DFT results

According to r²SCAN+rVV10, SiB31P32 (space group P-43m, #215) has a magnetization M of 0.00 μB per atom.